Simulation summary

- BaSrSb2H2 [P1]: DFT (PBEsol) mean interatomic distance between strontium and its 2 nearest neighbouring atoms 2.655 Å